Formula; Symmetry; System; Functional; Remark; Result
Pb2CoSbO6; Fm-3m; -; PBEsol+SOC; doubtful: the cells may be in different spin or electronic states, so their differences needn't come from the stated change; magnetic moment per atom 0.38 Bohr magnetons per atom
niobium disulfide; R-3m, No. 166; ε_biax = -1.2% in the (0001) plane; r²SCAN+D3(BJ); -; mean atomic volume 19.4 Å³ per atom
AlBN2; R3m; on the lattice of GaBN2; HSE06 hybrid DFT; -; calculated bandgap 4.40 eV
NbBaF6; Fm-3m, No. 225; same cell size and shape as SrNbF6; r2SCAN meta-GGA; doubtful: the average over energy may be far from the value at the Fermi level itself, and can even change the other way; N(E) within ~0.2 eV of E_F 1.685 states/eV per atom
Sn3Hf2Te10; P-3m1, No. 164; ε_biax = +2% in the (0001) plane; r²SCAN+D3(BJ); -; "a-axis lattice constant 4.132 angstrom; c-axis lattice parameter 33.01 angstrom; D_calc 6.767 g/cm^3; average distance from each atom to its closest neighbor 2.936 angstrom; minimum distance from Sn to its nearest neighbors 2.951 angstrom; longest Sn–X distance (X = first-shell neighbor) 2.956 angstrom"
RhSrH6; R-3m, No. 166; -; GGA-PBEsol; -; mean atomic volume 9.7 Å³ per atom
TaMn5; P-62m, No. 189; -; r²SCAN+rVV10; -; magnetic moment per atom 2.90 Bohr magnetons per atom
SnNiMn; F-43m, No. 216; -; GGA-PBEsol; -; "a-axis lattice constant 5.788 angstrom; D_calc 7.960 g/cm^3; average distance from each atom to its closest neighbor 2.506 angstrom"
Mo3GeSi5; I4mm, No. 107; ε_biax = +1% in the (110) plane; r2SCAN meta-GGA; -; "a-axis lattice constant 3.234 angstrom; c-axis lattice parameter 23.90 angstrom; D_calc 6.655 g/cm^3; average distance from each atom to its closest neighbor 2.603 angstrom; minimum distance from Mo to its nearest neighbors 2.606 angstrom; longest Mo–X distance (X = first-shell neighbor) 2.803 angstrom"
Ru2V3; P4/mmm, No. 123; ε_biax = +2% in the (110) plane; r2SCAN meta-GGA; -; mean atomic volume 13.6 Å³ per atom
Lu2OS2; P21/c; -; SevenNet-0 (machine-learned potential); -; frequency of the lowest Γ-point optical mode (negative values denote imaginary frequencies) 58.66 cm^-1
Ti2NbTe4; C2/m; +2.25% biaxial strain in the (001) plane; HSE06 hybrid DFT; -; magnetic moment per atom 0.44 Bohr magnetons per atom
Ge3S2Te4; P3m1, No. 156; P = 2 GPa; GGA-PBEsol; -; N(E) within ~0.2 eV of E_F 0.631 states/eV per atom
Ag4Pd4Mg; I4/mmm, No. 139; +3% biaxial strain in (110), no Poisson relaxation; mTASK; -; N(E) within ~0.2 eV of E_F 0.295 states/eV per atom
Nb2La2BaO9; I4/mmm, No. 139; -; DFT-LDA; -; calculated bandgap 1.50 eV
strontium arsenide; R-3c, No. 167; -; GGA-PBEsol; -; energy relative to the P-3m1 phase 26.79 meV atom⁻¹